Simulation summary

At the rev-vdW-DF2 level, the step in which adsorbed RuF₅ and adsorbed B react to give adsorbed RuF₄ and adsorbed BF on Ru(0001) (remark: further bonds break past the saddle) shows a Ru-F bond length in the transition state (breaking bond) of 2.05 Å, a d_TS(F-B), forming bond of 2.03 Å, a magnitude of the TS imaginary frequency with the slab atoms held fixed of 149 cm⁻¹, a q_ads(TS), net Bader charge of -1.24 e and a zero-point vibrational energy correction to the forward reaction barrier of -0.02 eV.